Computed values

formula  symmetry  method  ΔH_f [eV atom⁻¹]
CrScC2  P63/mmc, #194  r²SCAN  -0.39